Calculated properties

* amorphous MoO3 with 4.1 OH per nm² (a model of molybdenum's native oxide) versus amorphous SiO2 with 4.1 OH per nm², initial uptake of RuO4 with no inhibitor, precursor at 10 Pa: transition-state theory on r2SCAN+rVV10 (no better than guessing on published processes) (remark: this method missed its lab check on sticking probabilities; first steps on ideal surfaces, not a film's selectivity; one patch of a glass that a learned potential made; the limits are for a further step that takes 1 s or no time; the slab has a lower form; this approach missed its lab check on selectivity; uptake on oxidised Mo is rough) lower limit of log10 of the uptake rate on oxidised Mo over that on SiO2 (150 °C) -9.5, lower limit of log10 of the uptake rate on oxidised Mo over that on SiO2 (250 °C) -9.8, lower limit of log10 of the uptake rate on oxidised Mo over that on SiO2 (350 °C) -10.1, upper limit of log10 of the uptake rate on oxidised Mo over that on SiO2 (150 °C) 15.6, upper limit of log10 of the uptake rate on oxidised Mo over that on SiO2 (250 °C) 15.2, upper limit of log10 of the uptake rate on oxidised Mo over that on SiO2 (350 °C) 15.0